[DFT (r2SCAN)] In-Ga-Zn oxide (amorphous, 2:1:2 metal atomic ratio), Zn atom (bonded to 4 O; 3.88 Å from the defect) at interstitial H (charge -1; as a hydroxyl; nearest metals Zn at 2.6 Å, Zn at 2.7 Å, In at 2.7 Å, Ga at 3.0 Å and Zn at 3.2 Å) (remark: not checked against measurements; a learned potential made the glass; it may ionize in a larger cell; metals trap two of the electrons, and in HSE06 such forms are almost never as stable as charge +1; includes a lasting rearrangement of the glass; without the cell's charged background, about 0.2 eV higher per unit of positive charge; with the core hole its sign may differ): initial-state Zn 1s binding-energy shift (relative to its element's mean in the defect-free film) = 0.50 eV, initial-state Zn 1s binding-energy shift (relative to the same atom without the defect) = 0.23 eV
[LDA on r²SCAN+rVV10 geometries] freestanding (101)-oriented tetragonal HfO2 (P42/nmc) thin film with a thickness of 6 cation layers, indexed on a 3.6 × 3.6 × 5.2 Å cell, with 2 H2O taken up on each face, doped with 1 Ti for Hf per 45 Å² cell, dopants in the second cation layer at the face with the lower vacuum level before doping (remark: not checked against measurements; the doped film is only metastable): solution energy (taking up rutile TiO2 and giving off monoclinic HfO2) = 0.022 eV per Ti
[optB88-vdW on rev-vdW-DF2 geometries] pristine (111) facet of Pt, ordered monolayer of the thiol C12H23F3S (R-SH → RS* + ½ H2, R = 12,12,12-trifluorododecyl), molecules packed at 4.28 per nm², 2 to a cell (remark: this kind of calculation missed its lab check; such changes were mostly too negative; noisy by about 0.05 eV): change in work function on coating = -0.45 eV
[hybrid DFT (HSE06)] 4H-SiC, interstitial Mo, 4H polytype, charge +1, spin 1/2, about C3v symmetry, nucleus: Si with 4 C at 1.86 to 1.89 Å, 4.91 Å from the atom with the most spin, mean of 3 alike (remark: the isotropic part lacks core polarization): principal ²⁹Si hyperfine value (smallest in size) = -5.04 MHz, principal ²⁹Si hyperfine value (middle in size) = -5.09 MHz, principal ²⁹Si hyperfine value (largest in size) = -6.14 MHz
[r²SCAN+rVV10//rev-vdW-DF2] CO-precovered Ir(111) (7.8 CO per nm²) with adsorbed OOH, slab area 1.03 × 10⁻¹⁴ cm² per cell (remark: the same calculation in rev-vdW-DF2 missed its lab check on clean surfaces; the layer rearranges into a higher form than its reference, and a lower one may exist; an adsorbed state may be short-lived): formation energy (against H2O(g) and H2(g)) = 3.60 eV, change in adsorption energy from the clean surface (positive if weaker) = 0.25 eV
[HSE06 ΔSCF on r²SCAN+rVV10 geometries] hydroxylated (001) surface of monoclinic HfO2 with 7.6 bridging OH groups per nm², P atom (bonded to 3 H, and to Hf of the surface) of intact adsorbed PH3, adsorbed at a surface density of 0.95 × 10¹⁴ per cm² (remark: not checked against measurements): core-level P 2p3/2 binding-energy shift (relative to P bonded to 3 H in gaseous PH3) = -0.40 eV
[r²SCAN + one-dimensional multiphonon theory with HSE06 coupling] wurtzite GaN (P63mc, hexagonal), N self-interstitial paired with Ga-site Fe, M_tot = 4 μ_B at q = +2, M_tot = 3 μ_B at q = +1 (remark: the spin is unsure; may be a broken-symmetry spin state; one charge would lose its carrier to a band; from an extrapolated curve; other routes probably dominate; such values missed their lab check badly, and real capture can be far faster): direct multiphonon capture cross-section at 300 K (electron capture at charge +2) = 3.6e-22 cm²
[DFT (r2SCAN)] silicon substituted for carbon near the interface of Al2O3 with the (0001) face of 4H-SiC, C-terminated (000-1) 4H-SiC/Al2O3 interface 2, site 3.2 Å from it on the 4H-SiC side, bonded to 4 Si (remark: one site in one model; the same calculation in HSE06 missed its lab check): effective correlation energy U (charge +1) = 0.37 eV, effective correlation energy U (charge 0) = 2.20 eV, effective correlation energy U (charge -1) = -0.79 eV
[LDA + Kubo-Greenwood on PBEsol geometries] cubic NiAl (Pm-3m, cubic), randomly placed Ta atoms on Al sites, 11.8 per 100 lattice sites, i.e. 24% of the Al sublattice, ferromagnetic initialization, static lattice, directionally averaged, two-current model (remark: spin mixing could raise it): residual resistivity = 109 μΩ cm, residual resistivity per defect concentration = 9.2 μΩ cm per % of sites
[r²SCAN+rVV10] SiMe3(NMe2) adsorbed on Si(111), with one F on each top Si atom, non-dissociative adsorption, θ = 0.87 nm⁻² (remark: the gap nearly closes, so it's sensitive to the cell and method; an idealized termination): shortest nonbonded distance from adsorbate H to surface F = 2.53 Å
[ωB97M-V//ωB97X-D3(BJ)] gaseous Ru(CO)4(PH3), name: tetracarbonyl(phosphine)ruthenium: C 2p share of the extra electron's orbital in the fragmented anion = 41 %, Ru 4d share of the extra electron's orbital in the fragmented anion = 19 %, O 2p share of the extra electron's orbital in the fragmented anion = 18 %, C 2s share of the extra electron's orbital in the fragmented anion = 8 %, share of the extra electron's orbital in the fragmented anion that lies outside the free atoms' occupied shells = 8 %, root-mean-square radius of the extra electron's orbital in the fragmented anion = 2.2 Å
[r²SCAN with half a core hole] In-Ga-Zn oxide (amorphous, 2:1:3 metal atomic ratio), mean spectrum of 56 random O atoms, defect-free, 1 eV broadening, energy axis calibrated against the measured ZnO peak (remark: such values missed their lab check; a learned potential made the glass): onset of the O K-edge absorption (where the cross-section reaches 0.25 Mb) = 531.81 eV, centroid of the O K-edge absorption (over 528 to 548 eV) = 538.70 eV, peak energy of the O K-edge absorption (1st of 2 peaks) = 534.9 eV, peak energy of the O K-edge absorption (2nd of 2 peaks) = 537.9 eV
[r²SCAN molecular dynamics] initially bare TiN(100), after 2.8 exchanges per nm² of N for 3 Cl, one impact of a neutral 25 eV Ar atom, incident along the normal, aimed at a point 0.1 Å from the highest Ti atom, on a line that passes 0.10 Å from Ti at the top and 0.09 Å from N 1.9 Å below the top, slab at 0 K (remark: one trajectory, not a mean): kinetic energy of the atoms that stay (at the run's end, after 264 fs) = 7.45 eV, gain in potential energy (at the run's end, after 264 fs) = 9.91 eV, energy carried off by the damping that stands for the surrounding solid (at the run's end, after 264 fs) = 4.58 eV
[r²SCAN+rVV10] saturated AlN(10-10) with one Al–NH2 bond per topmost Al and one N–H bond per topmost N, band of the N-H stretch of NH bonded to Al and Hf (one mode per cell) at the reacting site after the step N-H* + N-Hf(NH2)3* → (N)2Hf(NH2)2* + NH3 (earlier: HfCl4 binds at N-H and loses Cl as HCl, then NH3 replaces the grafted group's Cl with NH2, releasing HCl (three times)), computational cell 0.9 nm² in area (remark: the product may have lower forms): mean length of the stretching bonds = 1.012 Å, Cartesian force constant between the bond's two atoms (along the bond) = 42.4 eV/Å²
[optB86b-vdW on r²SCAN geometries] hexagonal MoP (P-6m2, hexagonal), vacancy-mediated migration of Ir, P-site species + V_P pair, chemical-potential range cut off by elemental precipitation or spontaneous vacancies, stability against other compounds not imposed (remark: the same calculation in r2SCAN missed its lab check; an upper bound; diffusion in real samples may be far faster): activation energy of diffusion with equilibrium vacancies (Mo-rich) = 3.17 eV, activation energy of diffusion with equilibrium vacancies (P-rich) = 4.54 eV
[ωB97M-V/SMD//B3LYP-D4 with no outer waters and a literature proton hydration energy] [Ca(C2H7O7P2)(H2O)5]⁺(aq) = [Ca(C2H6O7P2)(H2O)5](aq) + H⁺(aq), ligand, in any protonation state: 1-hydroxyethane-1,1-diphosphonate (remark: this method missed its lab check; the method's mean absolute error on like measurements is 4.1 log units): pKa at 25 °C = -1.4, standard Gibbs energy of reaction at 25 °C = -8.0 kJ/mol
[transition-state theory with Eckart tunneling on PBE0-D3(BJ)//ωB97X-D3(BJ)] gas-phase reaction Hf(N(CH3)2)3Cp + Si(NH2)4 → Hf(N(CH3)2)3(NH2) + Si(NH2)3(cyclo[CHCHCHCHCH]), second reactant: a molecular model of an amino group; surface modeled: silicon nitride (remark: not checked against measurements; another of the model's groups binds in the highest saddle, which may lie too low): log10 of the rate constant in cm³ molecule⁻¹ s⁻¹ (100 °C, high-pressure limit) = -28.0, log10 of the rate constant in cm³ molecule⁻¹ s⁻¹ (200 °C, high-pressure limit) = -25.8, log10 of the rate constant in cm³ molecule⁻¹ s⁻¹ (300 °C, high-pressure limit) = -24.3, log10 of the rate constant in cm³ molecule⁻¹ s⁻¹ (400 °C, high-pressure limit) = -23.3
[rev-vdW-DF2] clean ZrN(100) surface, ordered monolayer of the carboxylic acid C13H26O2 (R-COOH → RCOO* + ½ H2, R = dodecyl), molecules packed at 3.18 per nm², 1 to a cell (remark: this kind of calculation missed its lab check; such changes were mostly too negative): change in work function on coating = 0.08 eV
[RPBE ΔSCF on r²SCAN+rVV10 geometries] bare Pd(111), surface Pd atom (bonded to 9 Pd, and to O of the adsorbate; level with the adsorbate-free surface's top heavy atom; one of 3 alike) beside reacted H2O2 (split into 2 × OH (on Pd)), coverage 0.95 per nm² (remark: other products may be lower): core-level Pd 3d5/2 binding energy (from the Fermi level, calibrated to one measured line) = 335.27 eV, core-level Pd 3d5/2 binding-energy shift (relative to the substrate's own line) = 0.18 eV
[r²SCAN-D4/SMD//B3LYP-D4] the aqueous cleavage of the Si-N bond of Si(CH3)2(NH2)-NHSiH3 (a cluster model of SiCN) by F⁻ with NH4⁺, 3 further explicit waters, etchant at 1 mol/L, its parts already together, associative path (remark: this method missed its lab check; the change with temperature is unreliable; ωB97M-V's Si-N barriers are far below those from measured etch rates): log10 of the Eyring rate per bond in s⁻¹ (80 °C, 1 mol/L of preassociated etchant) = 2.9
[DFT (r2SCAN)] O at the Σ9 (114)[1-10] symmetric tilt grain boundary in fcc Rh, interstitial, 3.26 solute atoms per nm²: shortest O-Rh distance = 1.98 Å, Bader charge of the O solute = -0.86 e, expansion normal to the boundary, relative to the clean one = 0.29 Å
[ωB97M-V//r²SCAN+rVV10] fluorinated monoclinic ZrO2(-111), with 18.0 F per nm², reaction Zr(tfac)3* + F* + Htfac(g) → Zr(tfac)4* + HF(g) (tfac = trifluoroacetylacetonate) at a top Zr atom (originally bonded to 6 F; already out on the surface, 6.4 Å from its lattice site), in a rebuilt form of the surface, 1.33 nm² cell (remark: not checked against measurements; a state may be metastable; crowded by its periodic images; includes a rearrangement of the surface; the surface has many rebuilt forms, and lower ones may exist; the surface is metastable, as it has a lower form): reaction energy of the ligand's uptake = 0.15 eV
[LAK on r²SCAN geometries] amorphous In-Ga oxide (In:Ga = 1:5), In atom (with a share of the trapped electrons; neighbours O at 2.15, 2.20, 2.33 and 2.34 Å; nearest metal Ga at 2.62 Å; 2.82 Å from the defect) at interstitial H (charge -1; as a hydroxyl; nearest metals Ga at 2.3 Å, Ga at 2.7 Å, Ga at 2.7 Å, Ga at 2.7 Å and In at 2.8 Å) (remark: such values missed their lab check, which had only other elements; a learned potential made the glass; metals trap two of the electrons, and in HSE06 such forms are almost never as stable as charge +1; includes a lasting rearrangement of the glass): quadrupole coupling C_Q of ¹¹⁵In = -488 MHz, field-gradient asymmetry η = 0.19
[r²SCAN ΔSCF on r²SCAN+rVV10 geometries] dimer-reconstructed Si0.5Ge0.5(100) bearing OH on Si and H on Ge in all dimers, in an alternating left-right pattern along the row, Ti atom (in Cl3Ti; bonded to 3 Cl, and to O of the surface) of the adsorbed product of the step O-H* + TiCl4 → O-TiCl3* + HCl, adsorbed at a surface density of 0.82 × 10¹⁴ per cm² (remark: its lab check passed, but had no case like this; one random arrangement of the alloy; its calibration, in a metal, may not carry over; the product may have lower forms; less sure, as electrons probably drifted into a level that the hole pulls down; less sure for a transition metal in a compound): core-level Ti 2p3/2 binding energy (from the vacuum level of the adsorbate-free surface, calibrated to one measured line) = 461.26 eV